Computed values

[r²SCAN] Rh7B3 (space group P63mc): magnetic moment = 0.00 μB/atom
[r²SCAN+rVV10] K2AsTe3 (space group P21/c): magnetic moment = 0.00 μB/atom
[r²SCAN] Mg4CdS5 (space group I-4m2): magnetic moment = 0.00 μB/atom
[r²SCAN] cubic RuSb12O20 (space group I23, cubic): magnetic moment = 0.00 μB/atom
[r²SCAN] orthorhombic CrAl6 (space group Cmcm, orthorhombic): magnetic moment = 0.00 μB/atom
[r²SCAN+rVV10] trigonal BiSb2Se3 (space group P-3m1, trigonal): magnetic moment = 0.00 μB/atom
[r²SCAN+rVV10] cubic HgCd3Te4 (space group P-43m, cubic): magnetic moment = 0.00 μB/atom
[r²SCAN] Ni3GeS4 (space group C2): magnetic moment = 0.00 μB/atom
[r²SCAN] tetragonal RbBa4Sb3O (space group I4/mcm, tetragonal): magnetic moment = 0.00 μB/atom
[r²SCAN] Tm4Pd3Ge (space group Pmm2) (remark: 4f moments left out): magnetic moment = 0.00 μB/atom
[r²SCAN] orthorhombic BaPt (space group Cmcm, orthorhombic): magnetic moment = 0.00 μB/atom
[r²SCAN] fresnoite (Ba2TiSi2O8): magnetic moment = 0.00 μB/atom